According to PBEsol, SrCl2 [Pnnm] (remark: doubtful) has a crystal density of 2.691 g/cm3 and a b-axis length of 6.645 angstrom. When SrCl2 (fluorite, Fm-3m) is measured, the density is 3.052 g/cm³ (300 K, X-ray). According to PBEsol, ordered HgSe0.5Te0.5 [P3m1] has a frequency of the lowest Γ-point optical mode (negative values denote imaginary frequencies) of 18.06 cm⁻¹. At the PBEsol level, Ag2TaNbO6 [R3] (+1.6% biaxial strain in the (11-20) plane) shows an electron effective mass m* of 0.57 m_0. At the PW91 level, Ag3In3Sb2 [Pmm2] shows a calculated band gap of 0.00 eV. According to SCAN, MgO (-1.2% biaxial strain in the (001) plane) has an E_strain of 2.944 meV per atom and a mean in-plane normal stress in the tension-positive convention of -4.468 GPa. At the PBEsol level, a freestanding sheet of VTe2 (remark: doubtful) shows a unit-cell parameter a of 3.489 angstrom. At the PBE level, CsB2C6 [Amm2] (-0.8% uniaxial strain along [010]) shows a unit-cell parameter a of 6.097 angstrom, a b-axis length of 5.059 angstrom, a unit cell dimension c of 9.081 angstrom, a crystal density of 2.686 g/cm3, a mean nearest-neighbor separation of 1.659 angstrom and a shortest bond length from C to its first coordination sphere of 1.419 angstrom. At the SevenNet-0 (machine-learned potential) level, Cs2LiGaCl6 [Fm-3m] shows a bulk modulus K of 22 GPa. According to PET-MAD-S 1.6 (machine-learned potential), Mg6SeTe5 [Cm] has a volume per atom of 32.4 Å3/atom. According to LDA, MgSnN2 [P3m1] has a bulk modulus K of 127 GPa. At the PBEsol level, Cu2In2S3Se [C2] (remark: without LO-TO splitting) shows an ω_max(Γ) of 311 cm⁻¹. At the HSE06@PBE level, NaTaO3 [R3c] shows a calculated band gap of 4.57 eV. Experimentally, NaTaO3 (perovskite) has a band gap of 4.0 eV (undoped photocatalyst).